{"formula": "TiSn2O6", "sg": "P42/mnm", "case": "F substituting for O (site 2 of 2), 1 in 24", "xc": "SOGGA11", "M_tot per cell [Bohr magnetons]": 0.926, "highest spin magnetic moment among all atomic sites [Bohr magnetons]": 0.230}
{"formula": "rhombohedral Y2CI2", "sg": "R-3m, No. 166", "case": "neutral vacancy on the C sublattice, supercell size: 35 atoms", "xc": "r2SCAN+D3(BJ)", "average outward displacement of the defect's nearest neighbors [Å]": 0.164, "max. displacement of host atoms [Å]": 0.174}
{"formula": "trigonal LaCuS2", "sg": "P3m1, No. 156", "case": "(11-20) face, 6.1 Å thick", "xc": "DFT-LDA", "IP [eV]": 4.3}
{"formula": "tetragonal PdPt3Au2Zn2", "sg": "I4mm, No. 107", "xc": "DFT (r2SCAN)", "volumetric mass density [g cm⁻³]": 16.61, "average nearest-neighbor distance ⟨d_NN⟩ [Å]": 2.673, "cell parameter a [Å]": 4.082, "c [Å]": 14.59, "average distance between Pd and its 13 nearest neighbours [Å]": 2.823, "average distance between Pt and its 13 nearest neighbours [Å]": 2.828}
{"formula": "rhombohedral Sc8Ge3BiTe4", "sg": "R-3m, No. 166", "case": "Al substitutional on Ge, 1 in every 6 substituted", "xc": "DFT-LDA", "remark": "doubtful: it includes the strain energy of another functional's geometry", "substitutional energy [eV]": 2.0}
{"formula": "hexagonal MgSc6Sn", "sg": "P-6m2, No. 187", "xc": "PET-OMat-S (machine-learned potential)", "formation energy from the elements [eV/atom]": -0.2}
{"formula": "trigonal Ba3Ru2ZnO9", "sg": "P-3m1, No. 164", "case": "Re substitutional on Ru, 1 in every 4 substituted", "xc": "DFT (PBEsol)", "D(E) averaged from about 0.4 eV below to about 0.4 eV above E_F [states/eV per atom]": 0.473}
{"formula": "monoclinic NaYCoWO6", "sg": "P2_1, No. 4", "case": "neutral Y-on-W antisite, 40 atoms per supercell, pure elements as reference", "xc": "r2SCAN+rVV10", "remark": "doubtful: it includes the strain energy of another functional's geometry", "ΔE_f [eV]": -0.2}
{"formula": "TaNbMoP3", "sg": "P3m1", "case": "Te substituting for P (next to 3 Nb and 3 Ta), 1 in 12", "xc": "DFT (PBEsol)", "remark": "doubtful: two programs disagree under PBEsol", "substitutional energy [eV]": 2.7}
{"formula": "triclinic Zn2Sn2P2BiSb", "sg": "P1, No. 1", "xc": "DFT (r2SCAN)", "remark": "doubtful: the gap is so narrow that the bands may be inverted", "effective mass of electrons [mₑ]": 0.04}
{"formula": "rhombohedral ordered Ga0.6Al0.4P0.8Sb0.2", "sg": "R3m, No. 160", "case": "(11-20) face, 3.9 Å thick", "xc": "DFT (r2SCAN)", "E_surf [J m⁻²]": 0.6}
{"formula": "hexagonal LaAg3In2", "sg": "P6_3/mmc, No. 194", "case": "(10-10) face, 4.1 Å thick", "xc": "vdW-DF3-opt1", "remark": "doubtful: it includes the strain energy of another functional's geometry", "E_surf [J m⁻²]": 1.0}
{"formula": "tetragonal Ti2Ru3Ni2Al3", "sg": "P4mm, No. 99", "case": "neutral vacancy on the Ti sublattice (next to 1 Al, 8 Ru and 5 Ti), supercell size: 40 atoms", "xc": "HSEsol", "D(E) averaged from about 0.4 eV below to about 0.4 eV above E_F [states/eV per atom]": 0.291}
{"formula": "tetragonal MgAg2SnSe4", "sg": "I-42m, No. 121", "case": "As substitutional on Se, As doping level: 12.5%", "xc": "hybrid DFT (HSE06)", "remark": "doubtful: a missing or small moment may come from starting with too little spin, or none", "theoretical largest eigenvalue gap in the neighborhood of the Fermi level [eV]": 0.258, "theoretical E_gap (HOMO-LUMO) [eV]": 0.000, "M_tot per cell [Bohr magnetons]": 0.000, "highest spin magnetic moment among all atomic sites [Bohr magnetons]": 0.000}
{"formula": "rhombohedral MoPd3", "sg": "R-3m, No. 166", "xc": "DFT (r2SCAN)", "volume [A^3/atom]": 15}
{"formula": "monoclinic TaNb10", "sg": "C2/m, No. 12", "case": "(001) face, 14.1 Å thick", "xc": "r2SCAN+SOC", "electron work function [eV]": 3.6}
{"formula": "monoclinic Sn2MnTe4", "sg": "C2/m, No. 12", "case": "(100) face, 13.5 Å thick", "xc": "hybrid DFT (HSE06)", "magnetic moment [Bohr magnetons per atom]": 0.6}
{"formula": "rhombohedral CsNiF3", "sg": "R3m, No. 160", "case": "Mn substitutional on Ni (site 1 of 2), 1 in every 6 substituted", "xc": "DFT (r2SCAN)", "substitutional energy [eV]": -1.7}
{"formula": "hexagonal Zr3CoAl3Sn2", "sg": "P-62m, No. 189", "case": "(10-10) face, 12.1 Å thick", "xc": "DFT (r2SCAN)", "electron work function [eV]": 3.8}
{"formula": "monoclinic CdZn5S3Se3", "sg": "Cm, No. 8", "case": "Al substitutional on Zn (site 3 of 5), 1 in every 15 substituted", "xc": "DFT (r2SCAN)", "cell parameter a [Å]": 14.70, "length of lattice vector b [Å]": 3.969, "c [Å]": 9.506, "⟨d⟩ from the doped site to its 4 NNs [Å]": 2.378, "change in cell volume per atom [%]": 1.070}
{"formula": "orthorhombic FeCo5Ga6", "sg": "Immm, No. 71", "case": "(001) face, 12.0 Å thick", "xc": "DFT (PBEsol)", "electron work function [eV]": 4.9}
{"formula": "double perovskite Sr2CoNbO6", "sg": "Fm-3m, No. 225", "case": "Sn substitutional on Co, 1 in every 4 substituted", "xc": "GAM", "remark": "doubtful: the cells may be in different spin or electronic states, so their differences needn't come from the stated change", "M_tot per cell [Bohr magnetons]": 11}
{"formula": "hexagonal Sc3ZnAl3Si2", "sg": "P-62m, No. 189", "case": "(10-10) face, 11.6 Å thick", "xc": "HISS", "remark": "doubtful: it includes the strain energy of another functional's geometry", "E_surf [J m⁻²]": 1.3}
{"formula": "InClBr2", "sg": "C2", "case": "sheet, 2 layers", "xc": "rVV10", "theoretical minimum vertical band gap [eV]": 2.584}